DFT results

formula, system, theory, remark, result
outward diffusion of O at the Si/Ti-terminated Ti5Si3(0001) surface, "the most weakly bound atom of an adsorbed layer of 10.4 O atoms/nm² (5 per cell), with the others left on the surface, from its most stable site 2.15 to 4.3 Å deep to that up to 2.15 Å deep", rev-vdW-DF2 + harmonic transition-state theory, not checked against measurements, decimal logarithm of the rate constant k in reciprocal seconds at 200 °C -15.9; decimal logarithm of the rate constant k in reciprocal seconds at 300 °C -10.9; decimal logarithm of the rate constant k in reciprocal seconds at 400 °C -7.3
InP (indium(III) phosphide), "Ag-on-In substitution (Ag_In), charge -2, atom: P with 1 Ag at 2.47 Å and 3 In at 2.52 Å, 2.5 Å from the defect", r2SCAN, -, net Bader charge on P in the ground state -0.72 e; shift in the QTAIM atomic charge of P from its value in the defect-free crystal 0.10 e